DFT results

crystal; symmetry; system; method; result
Hf3S5Se; P3m1; neutral Se vacancy, 36-atom cell, from the pure elements; MACE-MPA-0+D3(BJ) (machine-learned potential); formation energy 3.10 eV
FePd; #166; (11-20) slab, 4.0 Å film; GGA-PBEsol; surface energy per unit area 2.06 J/m2